First-principles data

Compound; Space group; System; Method; Remark; Energy per atom referenced to the P1-ordered phase with 67% unlike pairs [meV per atom]
triclinic Zr3S2Te2Se2; No. 1; P1 order with 40% unlike pairs; DFT-LDA; doubtful: it includes the strain energy of another functional's geometry; -1.129
Zn5Te2SSe2; P1; P1 order with 61% unlike pairs; Stillinger-Weber (force field); -; 0.152
triclinic Zr2HfS5Te; No. 1; P1 order with 44% unlike pairs; rev-vdW-DF2; -; -0.036
Ag2InGaSeTe3; Cm; Cm order with 67% unlike pairs; HSE; doubtful: it includes the strain energy of another functional's geometry; 20.95